{"formula": "La3MgAlS7", "sg": "P63", "xc": "r²SCAN", "n-type DOS effective mass [m_0]": 1.6, "N_c at room temperature [per cm³]": 5.2e+19, "energy separation to the next conduction band [eV]": 0.22, "hole mass [m_0]": 1.3, "hole density-of-states effective mass [m_0]": 1.9, "effective density of states in the valence band at room temperature [per cm³]": 6.4e+19}
{"formula": "LaAtBr", "sg": "Cmcm", "xc": "r2SCAN+rVV10", "real part of the relative permittivity at 633 nm": 2.7, "dielectric loss factor ε″ at 633 nm wavelength": 2.4}
{"formula": "Mg-Rh-Sn compound MgRh4Sn6", "sg": "I-42m", "xc": "r²SCAN", "average Bader volume per Mg atom [Å³]": 7.8, "average Bader volume per Rh atom [Å³]": 21.4, "average Bader volume per Sn atom [Å³]": 22.6}
{"formula": "PbAl2Si2O8", "sg": "C2/c", "xc": "HSE06", "calculated E_g [eV]": 5.96}